crystal & space group & case & theory & remark & result & experimental value \\
\hline
TaNb$_2$Cr$_2$N$_5$ & Imm2, No. 44 & - & HSE12 & - & maximum site-projected spin moment 2.557 Bohr magnetons & - \\
ordered Hf$_{1.5}$Ti$_{0.5}$CS & P$\bar{3}$m1, No. 164 & P$\bar{3}$m1 ordering, 20% unlike pairs & PET-MAD-S 1.6 (machine-learned potential) & - & bulk modulus 160 GPa & - \\
SO$_3$ & P2$_1$/c, No. 14 & - & DFT (LDA) & - & calculated band gap 5.68 eV & - \\
ordered RbMg$_{0.5}$Zn$_{0.5}$F$_3$ & Fm$\bar{3}$m, No. 225 & - & DFT (r2SCAN) & - & cell volume per atom 13.6 Å³ per atom & - \\
Ti$_3$VCo$_4$ & P4/mmm, No. 123 & - & MACE-MPA-0 (machine-learned potential) & - & wavenumber of the lowest-lying optical phonon at the Brillouin zone centre (negative if imaginary) 76.80 1/cm & - \\
GaAl$_2$BN$_4$ & Imm2, No. 44 & - & DFT (PBEsol) & - & cell volume per atom 9.8 Å³ per atom & - \\
Ba₂UP₂O₁₀ & C2/m & ε_biax = +2.25% in the (100) plane & hybrid DFT (HSE06) & - & largest Ba–ligand distance in the first coordination shell 3.350 Å; (100) out-of-plane strain -1.563 % & - \\
Rh2CoBi & I4/mmm & spins 120° spiral & HSE12s & doubtful & relative energy vs. the run started with all spins parallel 51.15 meV per Co atom & - \\
ordered MgS$_{0.2}$Se$_{0.2}$Te$_{0.6}$ & R3m, No. 160 & - & DFT (r2SCAN) & - & electron band mass 0.24 m_0 & - \\
TaNiTe$_5$ & Cmcm, No. 63 & - & r2SCAN+rVV10 & - & formation energy -0.32 eV per atom & - \\
ordered Cd$_{0.5}$Zn$_{0.5}$Te & P4/mmm, No. 123 & - & PET-OMAD-S (machine-learned potential) & - & bulk modulus 51 GPa & - \\
CaZrN$_2$ & R$\bar{3}$m, No. 166 & - & PET-OMAD-S (machine-learned potential) & - & polycrystalline shear modulus in the Voigt-Reuss-Hill approximation 127.6 GPa; Hill-averaged Young's modulus 303.8 GPa; elastic constant C$_{11}$ 351.4 GPa; elastic constant C$_{12}$ 80.90 GPa; elastic constant C$_{13}$ 68.27 GPa; elastic constant C$_{33}$ 336.4 GPa & - \\
Fe$_3$PtPdNi$_7$ & Pmmm, No. 47 & - & SevenNet-l3i5 (machine-learned potential) & - & wavenumber of the lowest-lying optical phonon at the Brillouin zone centre (negative if imaginary) 72.49 1/cm & - \\
Tl4WO5 & I4 & - & DFT (r2SCAN) & - & cell volume per atom 18.2 Å³ per atom & - \\
Rb$_3$CrTe$_4$ & I$\bar{4}$3m, No. 217 & -1% biaxial strain parallel to (001) & hybrid DFT (HSE06) & - & total magnetic moment per atom 0.12 Bohr magnetons per atom & - \\
BaIrSiO$_6$ & P312, No. 149 & lattice fixed to that of BaIrGeO$_6$ & revTPSS & - & DOS near E$_F$ (about ±0.2 eV) 0.429 states/eV per atom; degree of spin polarisation around E$_F$ 25.63 %; maximum site-projected spin moment 1.225 Bohr magnetons & - \\
Sn3PtS8 & P-3m1 & - & HSE06+D3(BJ) & - & calculated band gap 1.62 eV & - \\
MoBiF$_6$ & R$\bar{3}$, No. 148 & - & DFT (PBEsol) & - & total magnetic moment per atom 0.38 Bohr magnetons per atom & - \\
TiNb$_5$Ge$_3$ & R3, No. 146 & - & hybrid DFT (HSE06) & - & calculated band gap 0.00 eV & - \\
Ba$_2$AgTl$_4$Al$_3$ & P$\bar{4}$m2, No. 115 & - & PET-OMat-S (machine-learned potential) & - & cell volume per atom 28.6 Å³ per atom & - \\
Fe7Co2 & P-3m1 & +0.5% biaxial strain in the (0001) plane & optPBE-vdW & - & cell volume per atom 11.7 Å³ per atom & - \\
FeIrPdGa & F$\bar{4}$3m, No. 216 & - & PBEsol+DMFT & - & largest paramagnetic-state d-shell local moment at long times 2.827 Bohr magnetons; maximum equal-time d-shell moment 2.967 Bohr magnetons & - \\
TiSiGe & Amm2, No. 38 & - & DFT (PBEsol) & - & DOS near E$_F$ (about ±0.2 eV) 0.275 states/eV per atom & - \\
WTa3Te8 & P-6m2 & - & mBEEF & doubtful: it includes the strain energy of another functional's geometry & formation energy -0.24 eV per atom & - \\
CuCrTe$_2$ & R$\bar{3}$m, No. 166 & - & DFT (PBEsol) & - & DOS near E$_F$ (about ±0.2 eV) 0.171 states/eV per atom; Fermi-surface average of v$_F$ 3.031 10⁵ m/s; degree of spin polarisation around E$_F$ 68.78 %; maximum site-projected spin moment 3.031 Bohr magnetons & - \\
Ti$_2$MoPt & P4/mmm, No. 123 & - & DFT (PBEsol) & - & cell volume per atom 15.2 Å³ per atom & - \\
ordered Cs$_2$AuP$_{0.5}$Sb$_{0.5}$ & Amm2, No. 38 & - & TM & - & cell volume per atom 36.7 Å³ per atom & - \\
TiVMo$_2$N$_4$ & P3m1, No. 156 & - & PBEsol+DMFT & - & largest paramagnetic-state d-shell local moment at long times 0.531 Bohr magnetons; maximum equal-time d-shell moment 1.796 Bohr magnetons; quasi-particle mass in units of the bare band mass 1.435 & - \\
La$_4$AgS$_7$ & C2/m, No. 12 & - & PET-OMat-S (machine-learned potential) & - & cell volume per atom 25.4 Å³ per atom & - \\
Ti$_2$NbVSi$_4$ & Pmmm, No. 47 & -3% biaxial strain parallel to (010) & DFT (r2SCAN) & - & cell volume per atom 13.9 Å³ per atom & - \\
GeO$_2$ & Pbca, No. 61 & lattice fixed to that of TiO$_2$ & TPSS & - & strong-absorption onset (α = 10 μm⁻¹) 3.506 eV; reflectivity at 589 nm 15.63 %; RI at 589 nm 2.291; 589 nm extinction coefficient 0.176; RI at 193 nm 2.159; 193 nm extinction coefficient 0.806 & unstrained GeO2 (quartz, P3121): refractive index 1.735 \\
Fe3GaIn2 & P4/mmm & - & DFT (PBEsol) & - & elastic constant C$_{13}$ 106.1 GPa; elastic constant C$_{33}$ 148.6 GPa; elastic constant C$_{44}$ 69.13 GPa; ν (Hill average) 0.348 & - \\